{"formula": "TiHf5N6", "sg": "C2/m, monoclinic", "xc": "r2SCAN", "energy of formation [eV/atom]": -1.9}
{"formula": "TeS4O14", "sg": "P21/c", "xc": "r2SCAN", "energy of formation [eV/atom]": -1.2}